First-principles data

HSE06 predicts that MgPb2Se3 (space group P-3m1) has a formation energy of -0.83 eV per atom.